Simulation summary

When holes in BaGeTeO6 (space group P-31c) is calculated with HSE06+SOC, the Seebeck coefficient at 600 K and a carrier concentration of 1e+18 cm⁻³ is 831 uV/K, the Seebeck coefficient at 600 K and a carrier concentration of 1e+19 cm⁻³ is 633 uV/K, the Seebeck coefficient at 600 K and a carrier concentration of 1e+20 cm⁻³ is 435 uV/K and the Seebeck coefficient at 600 K and a carrier concentration of 1e+21 cm⁻³ is 237 uV/K.

When holes in Y3BiO6 (space group R-3) is calculated with HSE06+SOC, the Seebeck coefficient at 600 K and a carrier concentration of 1e+18 cm⁻³ is 730 uV/K, the Seebeck coefficient at 600 K and a carrier concentration of 1e+19 cm⁻³ is 531 uV/K, the Seebeck coefficient at 600 K and a carrier concentration of 1e+20 cm⁻³ is 332 uV/K and the Seebeck coefficient at 600 K and a carrier concentration of 1e+21 cm⁻³ is 126 uV/K.

We ran r2SCAN+SOC on n-type conduction in WSiO$_5$ (space group C2/c) and found that its Seebeck coefficient at 600 K and a carrier concentration of 1e+18 cm⁻³ is -729 uV/K, its Seebeck coefficient at 600 K and a carrier concentration of 1e+19 cm⁻³ is -531 uV/K, its Seebeck coefficient at 600 K and a carrier concentration of 1e+20 cm⁻³ is -334 uV/K and its Seebeck coefficient at 600 K and a carrier concentration of 1e+21 cm⁻³ is -148 uV/K.

We ran HSE06+SOC on n-type conduction in Te$_2$O$_3$F$_2$ (space group P$\bar{1}$) and found that its Seebeck coefficient at 600 K and a carrier concentration of 1e+18 cm⁻³ is -671 uV/K, its Seebeck coefficient at 600 K and a carrier concentration of 1e+19 cm⁻³ is -473 uV/K, its Seebeck coefficient at 600 K and a carrier concentration of 1e+20 cm⁻³ is -280 uV/K and its Seebeck coefficient at 600 K and a carrier concentration of 1e+21 cm⁻³ is -114 uV/K.

We ran r2SCAN+SOC on free holes in MgZrN$_2$ (space group Pnma) and found that its Seebeck coefficient at 600 K and a carrier concentration of 1e+18 cm⁻³ is 545 uV/K, its Seebeck coefficient at 600 K and a carrier concentration of 1e+19 cm⁻³ is 349 uV/K, its Seebeck coefficient at 600 K and a carrier concentration of 1e+20 cm⁻³ is 167 uV/K and its Seebeck coefficient at 600 K and a carrier concentration of 1e+21 cm⁻³ is 64 uV/K.

We ran HSE06+SOC on free holes in NaGaGe$_2$O$_6$ clinopyroxene and found that its Seebeck coefficient at 600 K and a carrier concentration of 1e+18 cm⁻³ is 786 uV/K, its Seebeck coefficient at 600 K and a carrier concentration of 1e+19 cm⁻³ is 588 uV/K, its Seebeck coefficient at 600 K and a carrier concentration of 1e+20 cm⁻³ is 391 uV/K and its Seebeck coefficient at 600 K and a carrier concentration of 1e+21 cm⁻³ is 203 uV/K.

When free holes in Ag$_5$VO$_4$F$_2$ (space group Amm2) is calculated with HSE06+SOC, the Seebeck coefficient at 600 K and a carrier concentration of 1e+18 cm⁻³ is 737 uV/K, the Seebeck coefficient at 600 K and a carrier concentration of 1e+19 cm⁻³ is 539 uV/K, the Seebeck coefficient at 600 K and a carrier concentration of 1e+20 cm⁻³ is 340 uV/K and the Seebeck coefficient at 600 K and a carrier concentration of 1e+21 cm⁻³ is 146 uV/K.

We ran HSE06+SOC on n-type conduction in NaBaP (space group P$\bar{6}$2m) and found that its Seebeck coefficient at 600 K and a carrier concentration of 1e+18 cm⁻³ is -477 uV/K, its Seebeck coefficient at 600 K and a carrier concentration of 1e+19 cm⁻³ is -284 uV/K and its Seebeck coefficient at 600 K and a carrier concentration of 1e+20 cm⁻³ is -123 uV/K.

We ran r2SCAN+SOC on holes in InPO4 (space group Pnma) and found that its Seebeck coefficient at 600 K and a carrier concentration of 1e+18 cm⁻³ is 786 uV/K, its Seebeck coefficient at 600 K and a carrier concentration of 1e+19 cm⁻³ is 587 uV/K, its Seebeck coefficient at 600 K and a carrier concentration of 1e+20 cm⁻³ is 389 uV/K and its Seebeck coefficient at 600 K and a carrier concentration of 1e+21 cm⁻³ is 192 uV/K.

When n-type conduction in indium tantalate (space group Cmmm) is calculated with r2SCAN+SOC, the Seebeck coefficient at 600 K and a carrier concentration of 1e+18 cm⁻³ is -572 uV/K, the Seebeck coefficient at 600 K and a carrier concentration of 1e+19 cm⁻³ is -375 uV/K, the Seebeck coefficient at 600 K and a carrier concentration of 1e+20 cm⁻³ is -193 uV/K and the Seebeck coefficient at 600 K and a carrier concentration of 1e+21 cm⁻³ is -86 uV/K.

When n-type conduction in Ca$_3$Ga$_2$N$_4$ (space group C2/c) is calculated with r2SCAN+SOC, the Seebeck coefficient at 600 K and a carrier concentration of 1e+18 cm⁻³ is -424 uV/K, the Seebeck coefficient at 600 K and a carrier concentration of 1e+19 cm⁻³ is -233 uV/K and the Seebeck coefficient at 600 K and a carrier concentration of 1e+20 cm⁻³ is -93 uV/K.

We ran r2SCAN+SOC on n-type conduction in LiSr$_3$TaO$_6$ (space group R$\bar{3}$c) and found that its Seebeck coefficient at 600 K and a carrier concentration of 1e+18 cm⁻³ is -716 uV/K, its Seebeck coefficient at 600 K and a carrier concentration of 1e+19 cm⁻³ is -518 uV/K, its Seebeck coefficient at 600 K and a carrier concentration of 1e+20 cm⁻³ is -322 uV/K and its Seebeck coefficient at 600 K and a carrier concentration of 1e+21 cm⁻³ is -133 uV/K.

We ran HSE06+SOC on free holes in BaGa$_2$(P$_2$O$_7$)$_2$ (space group P$\bar{1}$) and found that its Seebeck coefficient at 600 K and a carrier concentration of 1e+18 cm⁻³ is 772 uV/K, its Seebeck coefficient at 600 K and a carrier concentration of 1e+19 cm⁻³ is 574 uV/K, its Seebeck coefficient at 600 K and a carrier concentration of 1e+20 cm⁻³ is 375 uV/K and its Seebeck coefficient at 600 K and a carrier concentration of 1e+21 cm⁻³ is 178 uV/K.

We ran r2SCAN+SOC on n-type conduction in α-antimony telluride (remark: The undoped crystal's own electrons and holes change the coefficient by 10 μV/K or more up to 10¹⁸ per cm³ at 300 K, up to 10¹⁹ at 600 K and up to 10²⁰ at 900 K, and the second set's often at heavier doping and lower temperature too. Those values, of which some even have their sign reversed, hang on the gap, and on giving electrons and holes the same relaxation time. r2SCAN usually makes a gap too narrow. HSE06 gives these bands a gap of 0.05 eV) and found that its Seebeck coefficient at 600 K and a carrier concentration of 1e+18 cm⁻³ is 32 uV/K, its Seebeck coefficient at 600 K and a carrier concentration of 1e+19 cm⁻³ is -102 uV/K, its Seebeck coefficient at 600 K and a carrier concentration of 1e+20 cm⁻³ is -121 uV/K and its Seebeck coefficient at 600 K and a carrier concentration of 1e+21 cm⁻³ is -82 uV/K.

We ran r2SCAN+SOC on n-type conduction in rubidium tetraperoxotantalate (space group I$\bar{4}$2m) and found that its Seebeck coefficient at 600 K and a carrier concentration of 1e+18 cm⁻³ is -709 uV/K, its Seebeck coefficient at 600 K and a carrier concentration of 1e+19 cm⁻³ is -511 uV/K, its Seebeck coefficient at 600 K and a carrier concentration of 1e+20 cm⁻³ is -315 uV/K and its Seebeck coefficient at 600 K and a carrier concentration of 1e+21 cm⁻³ is -137 uV/K.

We ran r2SCAN+SOC on electrons in Zn4B6O12Te (space group I-43m) and found that its Seebeck coefficient at 600 K and a carrier concentration of 1e+18 cm⁻³ is -478 uV/K, its Seebeck coefficient at 600 K and a carrier concentration of 1e+19 cm⁻³ is -283 uV/K and its Seebeck coefficient at 600 K and a carrier concentration of 1e+20 cm⁻³ is -114 uV/K.

When n-type conduction in Cu$_2$CdSnTeSe$_3$ (space group Cm) is calculated with r2SCAN+SOC (remark: The undoped crystal's own electrons and holes change the coefficient by 10 μV/K or more up to 10¹⁸ per cm³ at 300 K, up to 10¹⁹ at 600 K and up to 10¹⁹ at 900 K, and the second set's often at heavier doping and lower temperature too. Those values hang on the gap, and on giving electrons and holes the same relaxation time. r2SCAN usually makes a gap too narrow. HSE06 gives these bands a gap of 0.53 eV), the Seebeck coefficient at 600 K and a carrier concentration of 1e+18 cm⁻³ is -85 uV/K, the Seebeck coefficient at 600 K and a carrier concentration of 1e+19 cm⁻³ is -123 uV/K and the Seebeck coefficient at 600 K and a carrier concentration of 1e+20 cm⁻³ is -89 uV/K.

We ran r2SCAN+SOC on free holes in zirconium trisulfide (space group P2$_1$/m) and found that its Seebeck coefficient at 600 K and a carrier concentration of 1e+18 cm⁻³ is 722 uV/K, its Seebeck coefficient at 600 K and a carrier concentration of 1e+19 cm⁻³ is 525 uV/K, its Seebeck coefficient at 600 K and a carrier concentration of 1e+20 cm⁻³ is 330 uV/K and its Seebeck coefficient at 600 K and a carrier concentration of 1e+21 cm⁻³ is 154 uV/K.

We ran HSE06+SOC on free holes in CuRhO$_2$ (space group P6$_3$/mmc) and found that its Seebeck coefficient at 600 K and a carrier concentration of 1e+18 cm⁻³ is 815 uV/K, its Seebeck coefficient at 600 K and a carrier concentration of 1e+19 cm⁻³ is 617 uV/K, its Seebeck coefficient at 600 K and a carrier concentration of 1e+20 cm⁻³ is 419 uV/K and its Seebeck coefficient at 600 K and a carrier concentration of 1e+21 cm⁻³ is 225 uV/K.

We ran HSE06+SOC on n-type conduction in MgPtF$_6$ (space group R$\bar{3}$) and found that its Seebeck coefficient at 600 K and a carrier concentration of 1e+18 cm⁻³ is -826 uV/K, its Seebeck coefficient at 600 K and a carrier concentration of 1e+19 cm⁻³ is -628 uV/K, its Seebeck coefficient at 600 K and a carrier concentration of 1e+20 cm⁻³ is -429 uV/K and its Seebeck coefficient at 600 K and a carrier concentration of 1e+21 cm⁻³ is -232 uV/K.

When n-type conduction in KC$_3$O$_5$N$_4$H (space group P$\bar{1}$) is calculated with HSE06+SOC (remark: The electrons are so heavy that they may hop rather than move in bands, which the calculation assumes), the Seebeck coefficient at 600 K and a carrier concentration of 1e+18 cm⁻³ is -786 uV/K, the Seebeck coefficient at 600 K and a carrier concentration of 1e+19 cm⁻³ is -588 uV/K, the Seebeck coefficient at 600 K and a carrier concentration of 1e+20 cm⁻³ is -389 uV/K and the Seebeck coefficient at 600 K and a carrier concentration of 1e+21 cm⁻³ is -186 uV/K.

When free holes in BiSb$_3$Te$_6$ (space group R$\bar{3}$m) is calculated with r2SCAN+SOC (remark: The undoped crystal's own electrons and holes change the coefficient by 10 μV/K or more up to 10¹⁸ per cm³ at 300 K, up to 10¹⁹ at 600 K and up to 10²⁰ at 900 K, and the second set's often at heavier doping and lower temperature too. Those values hang on the gap, and on giving electrons and holes the same relaxation time. r2SCAN usually makes a gap too narrow. HSE06 gives these bands a gap of 0.14 eV), the Seebeck coefficient at 600 K and a carrier concentration of 1e+18 cm⁻³ is 68 uV/K, the Seebeck coefficient at 600 K and a carrier concentration of 1e+19 cm⁻³ is 140 uV/K, the Seebeck coefficient at 600 K and a carrier concentration of 1e+20 cm⁻³ is 180 uV/K and the Seebeck coefficient at 600 K and a carrier concentration of 1e+21 cm⁻³ is 52 uV/K.

We ran r2SCAN+SOC on holes in cubic Sc2O3 (space group Ia-3) and found that its Seebeck coefficient at 600 K and a carrier concentration of 1e+18 cm⁻³ is 803 uV/K, its Seebeck coefficient at 600 K and a carrier concentration of 1e+19 cm⁻³ is 604 uV/K, its Seebeck coefficient at 600 K and a carrier concentration of 1e+20 cm⁻³ is 406 uV/K and its Seebeck coefficient at 600 K and a carrier concentration of 1e+21 cm⁻³ is 204 uV/K.

We ran HSE06+SOC on electrons in GeSeS (space group P21/c) and found that its Seebeck coefficient at 600 K and a carrier concentration of 1e+18 cm⁻³ is -594 uV/K, its Seebeck coefficient at 600 K and a carrier concentration of 1e+19 cm⁻³ is -397 uV/K, its Seebeck coefficient at 600 K and a carrier concentration of 1e+20 cm⁻³ is -209 uV/K and its Seebeck coefficient at 600 K and a carrier concentration of 1e+21 cm⁻³ is -73 uV/K.

When free holes in AlTaS$_4$ (space group P2/m) is calculated with HSE06+SOC, the Seebeck coefficient at 600 K and a carrier concentration of 1e+18 cm⁻³ is 426 uV/K, the Seebeck coefficient at 600 K and a carrier concentration of 1e+19 cm⁻³ is 416 uV/K, the Seebeck coefficient at 600 K and a carrier concentration of 1e+20 cm⁻³ is 240 uV/K and the Seebeck coefficient at 600 K and a carrier concentration of 1e+21 cm⁻³ is 110 uV/K.

We ran r2SCAN+SOC on electrons in Ca2ZnF6 (space group P21/c) and found that its Seebeck coefficient at 600 K and a carrier concentration of 1e+18 cm⁻³ is -514 uV/K, its Seebeck coefficient at 600 K and a carrier concentration of 1e+19 cm⁻³ is -318 uV/K and its Seebeck coefficient at 600 K and a carrier concentration of 1e+20 cm⁻³ is -139 uV/K.

We ran r2SCAN+SOC on free holes in CdZnSi$_2$As$_4$ (space group I$\bar{4}$) and found that its Seebeck coefficient at 600 K and a carrier concentration of 1e+18 cm⁻³ is 587 uV/K, its Seebeck coefficient at 600 K and a carrier concentration of 1e+19 cm⁻³ is 392 uV/K, its Seebeck coefficient at 600 K and a carrier concentration of 1e+20 cm⁻³ is 218 uV/K and its Seebeck coefficient at 600 K and a carrier concentration of 1e+21 cm⁻³ is 97 uV/K.

We ran HSE06+SOC on electrons in C5H6BiCl4N (space group Cc) and found that its Seebeck coefficient at 600 K and a carrier concentration of 1e+18 cm⁻³ is -680 uV/K, its Seebeck coefficient at 600 K and a carrier concentration of 1e+19 cm⁻³ is -482 uV/K, its Seebeck coefficient at 600 K and a carrier concentration of 1e+20 cm⁻³ is -286 uV/K and its Seebeck coefficient at 600 K and a carrier concentration of 1e+21 cm⁻³ is -95 uV/K.

We ran r2SCAN+SOC on holes in Tl2HgSiSe4 (space group I-42m) (remark: The undoped crystal's own electrons and holes change the coefficient by 10 μV/K or more up to 10¹⁸ per cm³ at 900 K, and the second set's often at heavier doping and lower temperature too. Those values hang on the gap, and on giving electrons and holes the same relaxation time. r2SCAN usually makes a gap too narrow. HSE06 gives these bands a gap of 1.10 eV) and found that its Seebeck coefficient at 600 K and a carrier concentration of 1e+18 cm⁻³ is 582 uV/K, its Seebeck coefficient at 600 K and a carrier concentration of 1e+19 cm⁻³ is 385 uV/K, its Seebeck coefficient at 600 K and a carrier concentration of 1e+20 cm⁻³ is 194 uV/K and its Seebeck coefficient at 600 K and a carrier concentration of 1e+21 cm⁻³ is 71 uV/K.

We ran HSE06+SOC on n-type conduction in PbZr$_3$O$_7$ (space group P2$_1$/m) and found that its Seebeck coefficient at 600 K and a carrier concentration of 1e+18 cm⁻³ is -612 uV/K, its Seebeck coefficient at 600 K and a carrier concentration of 1e+19 cm⁻³ is -414 uV/K, its Seebeck coefficient at 600 K and a carrier concentration of 1e+20 cm⁻³ is -222 uV/K and its Seebeck coefficient at 600 K and a carrier concentration of 1e+21 cm⁻³ is -54 uV/K.

We ran r2SCAN+SOC on free holes in stillwellite-type BaBAsO$_5$ and found that its Seebeck coefficient at 600 K and a carrier concentration of 1e+18 cm⁻³ is 726 uV/K, its Seebeck coefficient at 600 K and a carrier concentration of 1e+19 cm⁻³ is 527 uV/K, its Seebeck coefficient at 600 K and a carrier concentration of 1e+20 cm⁻³ is 328 uV/K and its Seebeck coefficient at 600 K and a carrier concentration of 1e+21 cm⁻³ is 119 uV/K.

When free holes in strontium tetrafluoroborate (space group P$\bar{3}$m1) is calculated with HSE06+SOC (remark: The holes are so heavy that they may hop rather than move in bands, which the calculation assumes), the Seebeck coefficient at 600 K and a carrier concentration of 1e+18 cm⁻³ is 879 uV/K, the Seebeck coefficient at 600 K and a carrier concentration of 1e+19 cm⁻³ is 681 uV/K, the Seebeck coefficient at 600 K and a carrier concentration of 1e+20 cm⁻³ is 483 uV/K and the Seebeck coefficient at 600 K and a carrier concentration of 1e+21 cm⁻³ is 286 uV/K.